Simulation summary

orthorhombic Co5B2P (space group Fmmm), Fe_Co (4-fold site), on 1 of 20 sublattice sites; DFT (r2SCAN); density of states within about 0.4 eV of the Fermi level 0.590 states/eV per atom; spin polarisation near the Fermi level -42.84 %; net spin moment of the cell 23.33 μB; largest spin moment on one atom 2.852 μB
cubic PdAl (space group P213), Sn_Al, on 1 of 16 sublattice sites; vdW-DF-cx (remark: doubtful: it includes the strain energy of another functional's geometry); substitution energy 0.96 eV
trigonal Hf2CN4 (space group P-3m1); optB88-vdW; elastic constant C13 118.4 GPa; elastic constant C33 334.0 GPa; elastic constant C44 14.36 GPa; Poisson's ratio (Hill average) 0.412; longitudinal speed of sound in a polycrystal 5.157 km/s; transverse speed of sound in a polycrystal 1.996 km/s
orthorhombic PtCuAl6 (space group Pmmm), Au_Pt, 25% Au-doped; DFT-PBEsol (remark: doubtful: the k-mesh, or the interpolation on it, may be too coarse); density of states within about 0.4 eV of the Fermi level 0.359 states/eV per atom
monoclinic ordered InAs0.5Sb0.5(100) surface (space group C2/m), t_film = 13.5 Å; HSEsol; work function 4.17 eV
trigonal Cs2LaLuS4 (space group P-3m1), V_La^{0}, 32 atoms/cell; DFT (r2SCAN); mean outward shift of the defect site's first shell of neighbours 0.247 Å; largest shift of a host atom 0.247 Å
arsenopyrite-type FeAsSe(110) surface, t_film = 11.8 Å; DFT (r2SCAN) (remark: doubtful); largest spin moment on one atom 2.759 μB
tetragonal Y2VAsO8(100) surface (space group I-4m2), t_film = 7.1 Å; hybrid DFT (HSE06); electron affinity 3.38 eV
Cu3Au-type TiPt3, Au_Ti, on 1 of 8 sublattice sites; DFT (r2SCAN) (remark: doubtful); density of states within about 0.4 eV of the Fermi level 0.451 states/eV per atom
cubic ScCoPtGa(110) surface (space group F-43m), t_film = 4.3 Å; DFT (r2SCAN) (remark: doubtful: it includes the strain energy of another functional's geometry); surface energy 1.50 J/m²
monoclinic Ca3Cu2Al7(100) surface (space group C2/m), t_film = 9.0 Å; SG4; calculated band gap 0.00 eV
cubic NiCuAl2(110) surface (space group Fm-3m), t_film = 6.2 Å; hybrid DFT (HSE06) (remark: doubtful); density of states within about 0.2 eV of the Fermi level 0.322 states/eV per atom
orthorhombic Sr2HfTe4 (space group Pbam); hybrid DFT (HSE06); lattice constant a 8.238 Å; lattice constant b 13.40 Å; lattice constant c 4.439 Å; density 5.856 g/cm³; mean distance to the nearest neighbour 2.996 Å; shortest distance between two atoms 2.851 Å
cubic TiIrCuAl(110) surface (space group F-43m), t_film = 4.3 Å; hybrid DFT (HSE06); density of states within about 0.2 eV of the Fermi level 0.751 states/eV per atom
orthorhombic ordered Cd0.8Hg0.2S0.2Se0.8(100) surface (space group Imm2), t_film = 8.6 Å; DFT (r2SCAN); electron affinity 4.42 eV
tetragonal Ga3B4P7 (space group I-4m2); PET-OMat-S (machine-learned potential); elastic constant C44 94.68 GPa; Poisson's ratio (Hill average) 0.217; Vickers hardness (empirical estimate) 12.08 GPa
TiAl3-type Pd3In (space group I4/mmm), Zr_In, on 1 of 8 sublattice sites; MACE-MPA-0 (machine-learned potential); substitution energy -1.30 eV
trigonal Pt3ZrTeSe7 (space group P3m1), Te_Se^{0} (site 6 of 7), 36 atoms/cell; HSE06+D3(BJ); density of states within about 0.4 eV of the Fermi level 0.131 states/eV per atom
tetragonal NbPd6Zn (space group P4/mmm), V_Zn^{0}, 32-atom supercell, elemental reference states; r2SCAN+SOC (remark: doubtful: it includes the strain energy of another functional's geometry); formation energy 2.63 eV
trigonal CdHg5S2Te4 (space group P3m1), Se_Te (site 3 of 4), on 1 of 12 sublattice sites; MACE-MPA-0 (machine-learned potential); substitution energy -0.14 eV
SnPtS3Te (space group Cm), As substituting for Te (site 1 of 2), 1 in 4; DFT (LDA) (remark: doubtful: it includes the strain energy of another functional's geometry); substitution energy 0.50 eV
monoclinic NbCr2Se6 (space group C2/m), 2D form, 2-layer stack; HISS (remark: doubtful: this k-mesh is coarse for a metal); work function 6.34 eV
tetragonal MgRh2Pt (space group P4/mmm), Pb_Mg, on 1 of 8 sublattice sites; DFT (r2SCAN); substitution energy 1.69 eV
monoclinic NbSn2Se5S (space group Cm); HSE06+D3(BJ); calculated band gap 0.00 eV